Within PBE, the (11-20) surface of Ni3N [P6322] (9.2 Å film) is found to have a workfunction of 4.54 eV. Within PBE, a (100) film of NbSiAs (about 10 Å thick) is found to have a workfunction of 4.43 eV.